Simulation summary

When a substitutionally disordered alloy of Co0.25Cr0.75Si (#198) is calculated with DFT-r2SCAN, the cell volume per atom is 11.8 A^3/atom.
We ran DFT-r2SCAN on a dilute B solute on Si's site in Ru5Si3 (Pbam) (remark: with a chemical potential of -1.32 eV for the replaced atom) and found that its solution energy relative to the elemental solute is 0.03 eV.
When the S vacancy in GaS (#166) (in the growth regime where the defect forms most readily) is calculated with r²SCAN+rVV10 with HSE06 band edges, the formation energy E_f of the defect with charge +1 for a Fermi level at the top of the valence band is 1.76 eV, the formation energy E_f of the defect with charge 0 for a Fermi level at the top of the valence band is 1.64 eV, the formation energy E_f of the defect with charge -1 for a Fermi level at the top of the valence band is 3.13 eV, the formation energy E_f of the defect with charge -2 for a Fermi level at the top of the valence band is 4.85 eV and the formation energy E_f of the defect with charge -3 for a Fermi level at the top of the valence band is 7.89 eV.
We ran DFT-HSE06 on La on Ba's site in Ba2TiS4 (P21/m) (site 2e at 0.21 0.25 0.04) and found that its charge-state transition level (+1/0) referenced to the VBM is 2.62 eV and its charge-state transition level (+1/0) under the CBM is 0.68 eV.
When a (0 1 0)-oriented surface of Ca2NbO6Rh (#14) (top layer a half layer of O, then a half layer of O, Ca, O, RhNb, O, Ca, 2 O, 2 O and Ca) is calculated with DFT-r2SCAN, the surface energy σ is 1.80 J/m².
We ran r²SCAN with HSE06 band edges on the K vacancy in ErH2K3O10Si3 (#62) (crystallographic site 8d, x/a = 0.14, y/b = 0.02, z/c = 0.41) (remark: further charges may be stable) and found that its number of unpaired electrons (q = 0) is 1 and its number of unpaired electrons (q = -1) is 0.00.
When a vanadium substitutional on Al in zinc-blende AlAs is calculated with r²SCAN with HSE06 band edges, the charge-state transition level (+1/0) referenced to the VBM is 0.14 eV, the charge-state transition level (+1/0) under the CBM is 1.95 eV, the charge-state transition level (0/−1) referenced to the VBM is 1.84 eV and the charge-state transition level (0/−1) under the CBM is 0.25 eV.
When a neutral Si vacancy in Nb4V2Si5 (Ibam) (site 8j at 0.08 0.57 0, Si-rich) is calculated with DFT-r2SCAN, the formation energy without structural relaxation is 2.68 eV and the total magnetic moment change ΔM is 0.0 μ_B.